First-principles data

compound & space group & system & measured & method & computed band gap [eV] \\
\hline
Fr3Bi & Fm-3m & (110) surface, 9.9 Å film & - & PBEsol & 0.00 \\
YRh$_2$Sn & No. 139 & (100) surface, film thickness 8.9 Å & - & HSE06 & 0.00 \\
MnNiCu$_2$ & No. 139 & (100) surface, film thickness 7.0 Å & - & HSE06 & 0.00 \\
Y$_2$O$_3$ & No. 167 & - & Y2O3 (Ia-3): band gap 5.6 eV (approximate) & HSE06 & 6.10 \\
Sc$_2$NO & No. 15 & (110) surface, film thickness 9.5 Å & - & r2SCAN+rVV10 & 0.00 \\
Ir$_8$Cu & No. 139 & - & - & LDA & 0.00 \\
KNa2H3Cl6 & C2/m & - & - & HSE06 & 6.59 \\
Sc$_4$Zr$_5$ & No. 139 & - & - & WC & 0.00 \\